Computed values

r²SCAN+rVV10 run on freestanding (011)-oriented ZrO2 thin film 8 cation layers thick, cut from the ferroelectric orthorhombic Pca2_1 phase, polar axis c, with 1 × (O replaced by N on the positive face and O replaced by F on the negative face) per 38 Å² cell (remark: not checked against measurements) finished: mean bond length of O bound to 2 cations (at the polarization's positive face) = 2.01 Å, mean Bader charge of O bound to 2 cations (at the polarization's positive face) = -1.28 e